Calculated properties

Q: What does PET-OMAD-S (machine-learned potential) give for Sn3Si5GeC3 [Cm, monoclinic] (+3% biaxial strain parallel to (001)) (remark: without LO-TO splitting)?
A: The maximum zone-center phonon frequency (no LO-TO splitting) is 704 cm^-1.

Task: estimate the HSE06 result for the Y-Zn-Ga compound YZn3Ga4 [P4/mmm, tetragonal].
Answer: mean atomic volume 18.4 A^3/atom

Task: estimate the rVV10 result for Sn2MoSiO6 [R3, rhombohedral].
Answer: compression modulus 46 GPa

Q: What does PBEsol give for Cd4SSeTe2 [P3m1]?
A: The C44 is 12.01 GPa, the Poisson's ratio (Hill) is 0.364, the longitudinal sound speed in the polycrystalline material is 3.410 km/s, the vt (polycrystal) is 1.578 km/s and the Debye temperature (elastic) is 170.1 K.